vdW-DF-cx run on orthorhombic TaWMo2S8 (Pmm2, orthorhombic), neutral molybdenum vacancy (site 2 of 2), 24-atom host supercell finished: density of states N(E) averaged over approximately EF ± 0.4 eV = 0.587 states/eV per atom
PBEsol run on Ga2CO (R3m) finished: V/N = 12.3 Å³/atom
r2SCAN+rVV10 run on monoclinic ordered W0.5Mo0.5Te2 (P21/m, monoclinic), chlorine substitutional on tellurium (site 3 of 4), sublattice concentration 1/16 finished: density of states N(E) averaged over approximately EF ± 0.4 eV = 0.303 states/eV per atom
PBE run on wurtzite InN (P63mc, hexagonal), (10-10) surface, 9.2 Å thick layer finished: electron affinity (EA) = 4.54 eV; vs observed: InN (P63mc): electron affinity = 5.8 eV (approximate)
PBE+D3(BJ) run on monoclinic ordered Sn0.5Ge0.5Se2 (P2/m, monoclinic), 2D slab, layer number N = 1 finished: electron affinity (EA) = 5.49 eV
PBEsol run on L11 CoPt, (11-20) surface, 5.3 Å thick layer finished: total magnetic moment per atom = 1.16 μB per atom
SevenNet-l3i5 (machine-learned potential) run on Hg4Te3Se (P-43m) finished: highest Γ-point phonon frequency of the simulation cell = 138.3 cm⁻¹, mixing energy relative to HgTe and HgSe in the F-43m structure = 11.76 meV atom⁻¹
PBE run on orthorhombic InGa2Sb3 (Imm2, orthorhombic), (010) surface, 13.5 Å thick layer finished: electron affinity (EA) = 4.02 eV
PBE+D4 run on trigonal ordered Ga0.25Al0.75N (P3m1, trigonal), (11-20) surface, 7.8 Å thick layer finished: valence band maximum below the vacuum level = 5.70 eV
PBEsol run on hexagonal ordered W0.25Mo0.75C (P63/mmc, hexagonal), oxygen substitutional on carbon (next to 6 Mo), sublattice concentration 1/16 finished: density of states N(E) averaged over approximately EF ± 0.4 eV = 0.291 states/eV per atom
PET-MAD-S 1.6 (machine-learned potential) run on monoclinic ordered AlSb0.4P0.2As0.4 (Cm, monoclinic) finished: Hill shear modulus = 35.26 GPa, Hill Young's modulus EH = 88.77 GPa, highest Γ-point phonon frequency of the simulation cell = 393.8 cm⁻¹, mixing energy relative to Al5P3As2 and Al5Sb3As2 in the Imm2 structure = 25.97 meV atom⁻¹
PBEsol run on monoclinic In2HfSiO7 (Cm, monoclinic) (remark: doubtful: it includes the strain energy of another functional's geometry) finished: ΔHf = -2.38 eV per atom
r2SCAN+rVV10 run on Hf2SSeTe2 (Cm), sheet, 4 layers (remark: doubtful) finished: workfunction = 4.91 eV
r2SCAN+D3(BJ) run on NbMoS4 (P-3m1), As substituting for S (site 2 of 4), 4.17% As finished: a-axis lattice constant = 3.250 Å, c = 24.51 Å, doped-site bond distance d_avg, averaged over the 3 nearest neighbours = 2.610 Å, relative variation of the volume per atom = 0.383 %
PET-MAD-S 1.6 (machine-learned potential) run on cubic Zr3TaC4 (Pm-3m, cubic), hafnium substitutional on zirconium, sublattice concentration 1/12 finished: substitution energy E_sub = -0.20 eV
r²SCAN run on hexagonal CaMg14Nb (P-6m2, hexagonal), neutral magnesium vacancy (next to 2 Ca and 10 Mg), 48-atom host supercell, chemical potentials taken from the elemental phases (remark: doubtful: it includes the strain energy of another functional's geometry) finished: defect formation energy = 0.74 eV
SevenNet-l3i5 (machine-learned potential) run on trigonal Mn3SeTe2 (P-3m1, trigonal), neutral tellurium on the selenium site, 24-atom host supercell, chemical potentials taken from the elemental phases finished: defect formation energy = 0.63 eV
HSE06@PBE run on monoclinic KAgO2 (P21/c, monoclinic), (010) surface, 5.6 Å thick layer (remark: doubtful: the step to a band edge, which was taken from another method's bands, may not hold here) finished: theoretical direct gap Eg,dir = 1.328 eV
PBE run on In2PSb (R3m), C substituting for P, 25% C finished: a-axis lattice constant = 4.300 Å, c = 22.02 Å, doped-site bond distance d_avg, averaged over the 4 nearest neighbours = 2.288 Å, relative variation of the volume per atom = -6.099 %
AM05 run on orthorhombic ordered W0.5Mo0.5Ge0.5Si1.5 (Amm2, orthorhombic), (010) surface, 4.6 Å thick layer finished: workfunction = 4.28 eV
r²SCAN run on monoclinic ordered MgGe0.5Si0.5N2 (P21, monoclinic) finished: mass density = 3.828 g/cm3, average nearest-neighbour interatomic distance = 1.849 Å, a-axis lattice constant = 5.386 Å, lattice parameter b = 5.065 Å, c = 6.530 Å, ∠(a, c) of the conventional cell = 90.13 deg
HSE06 run on trigonal ScGaAlN3 (P3m1, trigonal), neutral gallium vacancy, 24-atom host supercell finished: theoretical largest energy gap near the Fermi level = 1.883 eV, net spin magnetisation per cell = 2.998 Bohr magnetons, largest local magnetic moment (spin contribution) = 0.325 Bohr magnetons
PBEsol run on AuHgTeI (Pmma) finished: ΔHf = -0.13 eV per atom
LDA run on orthorhombic ordered NbAs0.5P0.5 (Imm2, orthorhombic), (010) surface, 10.1 Å thick layer finished: density of states N(E) averaged over approximately EF ± 0.2 eV = 0.542 states/eV per atom
PET-OMat-S (machine-learned potential) run on monoclinic ZnGeN2 (P21/c, monoclinic), (010) surface, 6.4 Å thick layer finished: surface energy γ = 1.20 J m⁻²
MACE-MPA-0 (machine-learned potential) run on orthorhombic TaWGe4 (Cmmm, orthorhombic), (100) surface, 4.7 Å thick layer finished: surface energy γ = 1.22 J m⁻²
r2SCAN+D3(BJ)-ATM run on trigonal Bi2Se (P-3m1, trigonal), (10-10) surface, 7.2 Å thick layer finished: theoretical energy gap = 0.00 eV
PBE+D3(BJ) run on monoclinic MoSSe (Cm, monoclinic), 2D slab, layer number N = 1 finished: theoretical direct gap Eg,dir = 1.645 eV
PBEsol run on hexagonal TiGeO4 (P63mc, hexagonal) (remark: doubtful) finished: average nearest-neighbour interatomic distance = 1.748 Å, c = 9.416 Å, mean Ge–neighbor distance (4 nearest neighbors) = 1.738 Å
PBE run on cubic perovskite BaNbO3 (Pm-3m) (remark: doubtful) finished: density of states N(E) averaged over approximately EF ± 0.4 eV = 0.270 states/eV per atom
PBE run on η-AuSn4 (Ccce, orthorhombic), (001) surface, 6.6 Å thick layer finished: surface energy γ = 0.40 J m⁻²
PBE+D3(BJ) run on rhombohedral InGaO3 (R32, rhombohedral), lead substitutional on gallium, sublattice concentration 1/8 (remark: doubtful) finished: net spin magnetisation per cell = 0.481 Bohr magnetons, largest local magnetic moment (spin contribution) = 0.115 Bohr magnetons